Calculated properties

crystal; functional; remark; result
Y5Sn3 deposited on Si(110); r²SCAN with HSE06 band edges; this method failed its lab check; "Schottky barrier to the conduction band 0.21 eV; Schottky barrier to the valence band 0.91 eV"
Sb(0001) (R-3m)/SrTiO3(110) (Pm-3m) junction; r²SCAN+rVV10; -; "minimum atom–atom distance between film and substrate 3.12 Å; interface dipole barrier 0.15 eV"
TiC(100) (Fm-3m)/K2PdCl6(100) (Fm-3m) junction; r²SCAN+rVV10; this method failed a lab check: work of separation; separation work 0.29 J/m2
Pbam Y4C5(110) on P4/nmm ZrSiS(001); r²SCAN+rVV10; -; "separation work 1.34 J/m2; minimum atom–atom distance between film and substrate 2.71 Å; contact potential difference (CPD) -1.17 eV"
Cu3Sn(100) (Pmmn)/AlSb(110) (F-43m) junction; r²SCAN+rVV10; this method failed a lab check: work of separation; separation work 1.19 J/m2
Pd(001) on an YF3(001) (β-YF3 type) substrate; r²SCAN+rVV10 with HSE06 band edges; -; Schottky barrier to the conduction band 5.00 eV
P63/mmc Pt2Si3(0001) on P4/mmm CoPt(100); r²SCAN+rVV10; -; "separation work 4.31 J/m2; minimum atom–atom distance between film and substrate 2.29 Å; contact potential difference (CPD) -0.62 eV"
crystalline HfV electrode on a-Al2O3; r2SCAN; "a learned potential made the glass; this method failed its lab check"; effective work function (EWF) 3.621 eV
Mo3Si deposited on O-terminated diamond(110); r2SCAN; -; specific interface energy γi -2.16 J/m2
TlSbTe2(10-14) (R-3m)/TeO2(101) (P41212) junction; r²SCAN+rVV10; -; "separation work 0.44 J/m2; minimum atom–atom distance between film and substrate 2.56 Å; interface dipole barrier -0.10 eV"
Pb(111) on a ZrO2(210) (polar orthorhombic hafnia structure) substrate; r²SCAN+rVV10; this method failed a lab check: a work of adhesion's change between two substrates; "ideal work of separation (W_sep) 0.61 J/m2; work of adhesion (lesser of the work of separation and twice the metal surface energy) 0.61 J/m2; equilibrium contact angle 72 degrees"
Pnna BiTaO4(010) on C2/c BiO2(100); r²SCAN+rVV10 with HSE06 band edges; -; "Ev(BiTaO4) - Ev(BiO2) 0.14 eV; Ec(BiTaO4) - Ec(BiO2) 2.05 eV"